Simulation summary

We ran the study of doping limits (r²SCAN, against HSE06's band edges) on Ag2SiTe2S [Cmc21] and found that its n-type Fermi-level pinning position below the conduction band edge is 0.80 eV.

When monoclinic Bi8Ga15NiP8 [C2] is calculated with r²SCAN+rVV10, the ΔHf is -0.17 eV atom⁻¹.

We ran DFT (r2SCAN) on tetragonal nickel monoxide [P42/mmc] (without spin polarization) and found that its D_calc is 6.43 g/cm³, its crystal binding energy relative to isolated atoms is 4.82 eV atom⁻¹ and its Fermi-level density of states is 0.302 per eV per atom. Experiment gives NiO (Fm-3m) a density of 6.67 g/cm³ (slightly nickel-deficient). Experiment gives NiO (cubic, Fm-3m) a cohesive energy of 4.7237 eV per atom (0 K).

We ran r²SCAN+rVV10 on tetragonal AlGe7Ti4 [I-4m2] and found that its atomic volume is 15.8 Å^3/atom.

We ran hybrid DFT (HSE06) on BeHgGe2P4 [I-4] and found that its calculated smallest direct band-gap energy Eg,dir is 1.86 eV and its calculated fundamental gap including spin–orbit effects is 1.54 eV.

We ran hybrid DFT (HSE06) on rhombohedral Br12NiSc7 [R-3] and found that its calculated smallest direct band-gap energy Eg,dir is 1.08 eV.

We ran RPBE on the orthorhombic copper germanium telluride(101) surface [Imm2] (remark: relaxed again to a volume 9% larger than its try's) and found that its adsorption energy of OOH calculated with the RPBE functional is 3.46 eV.

We ran r²SCAN+rVV10 on CuCdAlTe3 [C2221] and found that its bulk modulus B0 is 52 GPa.

When the antiperovskite CSnY3(310) surface is calculated with r²SCAN+rVV10, the electron work function is 3.02 eV.

We ran DFT (r2SCAN) on the (112) surface of Ga16Al16BiAs31 [Fmm2] and found that its E_surf is 0.77 J/m².

When Cr3Si-type PtTa3 is calculated with DFT (r2SCAN), the atomic volume is 17.2 Å^3/atom.

When the monoclinic BrCrO4Sm(001) surface [C2/m] is calculated with r²SCAN+rVV10 (remark: 4f levels left out), the E_vac − E_CBM (semilocal DFT) is 6.00 eV and the ionization potential (semilocal DFT) is 6.81 eV.

We ran r²SCAN+rVV10 on MnVTe3 [R-3] and found that its D_calc is 6.33 g/cm³, its energy relative to the most stable decomposition products is 60 meV per atom, its crystal binding energy relative to isolated atoms is 3.65 eV atom⁻¹ and its Fermi-level density of states is 0.74 per eV per atom.

We ran DFT (r2SCAN) on monoclinic Ag3InSr2 [Cm] and found that its shear modulus is 14 GPa and its elastic modulus is 37 GPa.

When the tetragonal Ba2F2Fe2OS2(105) surface [I4/mmm] is calculated with DFT (r2SCAN), the E_surf is 0.57 J/m².

When the (130) surface of Hf3Pd3Al2 [Cmcm] is calculated with DFT (r2SCAN), the E_surf is 1.70 J/m².